With r2SCAN+U, we obtain for the neutral O vacancy in Cr₂SnTeO₈ [Cmmm, #65] a change in net magnetic moment per vacancy of 0.00 Bohr magnetons. Calculations on the ErFe₂Si₂(0 0 1) surface [I4/mmm, #139] with DFT (r2SCAN) yield a surface energy γ of 2.05 J/m². With r2SCAN+rVV10, we obtain for Pd₂SnAs [P2₁/c, #14] a bulk modulus B_0 of 119 GPa. With DFT (r2SCAN), we obtain for LaFeB [P4/nmm, #129] a modulus of elasticity in shear of 22 GPa and an E of 59 GPa. With DFT (r2SCAN), we obtain for the SrCoRuO₅(0 1 0) surface [P2₁/c, #14] (on: cation) an E_ads (H₂O, metal/metalloid ion site) of -0.93 eV, an E_ads (NH₃, metal/metalloid ion site) of -0.86 eV and a H₂O adsorption energy minus NH₃ adsorption energy on a metal/metalloid cation of -0.07 eV. Calculations on the (100) surface of Mn3GaC [Pm-3m] with DFT (r2SCAN) (remark: on the MnGa side of (100), N next to Ga and Mn, H to Mn) yield an energy of dissociatively adsorbed NH₃ with adjacent fragments, using the r²SCAN functional of -0.22 eV. With DFT (r2SCAN), we obtain for the ScZr₄Te₈(0001) surface [R3̄m, #166] an E_ad of H using r²SCAN of -0.24 eV, an E_ad of N using r²SCAN of -0.28 eV and a difference in adsorption energies (H minus N) at the r²SCAN level of 0.041 eV. With r2SCAN+rVV10, we obtain for Ag₂MgSnS₄ [Pc, #7] a mass density of 4.28 g/cm³, an energy above the convex hull of competing phases of 27 meV per atom and a crystal binding energy relative to isolated atoms of 3.64 eV per atom. With r2SCANh, we obtain for Sc₁₇AlIr₆O₃₆ [P1, #1] an enthalpy of formation of -3.04 eV per atom. Calculations on CaCo2P2 [I4/mmm] with DFT (r2SCAN) yield a net magnetic moment μ of 0.28 μB/atom. With DFT (r2SCAN), we obtain for ZrSi₂O₆ [C2/c, #15] an ion-clamped dielectric constant of 2.99, a lowest Γ-point optical vibrational wavenumber of 97 cm^-1 and a frequency of the highest optical mode at the Γ point (LO–TO splitting included) of 1185 cm^-1. With r2SCAN+rVV10, we obtain for antiperovskite lithium oxide chloride a volume of 11.3 Å3/atom. Calculations on Mg4HgS5 [R3m] with DFT (r2SCAN) yield a theoretical smallest direct gap of 1.72 eV. With DFT (r2SCAN), we obtain for Zn8OsTa7O28 [P1] a bulk modulus B_0 of 132 GPa. Calculations on full-Heusler Co₂ZrSi with DFT (r2SCAN) yield a modulus of elasticity in shear of 83 GPa and an E of 218 GPa. Calculations on LiPt2Bi4 [R-3m] with optB86b-vdW yield a net magnetic moment μ of 0.00 μB/atom.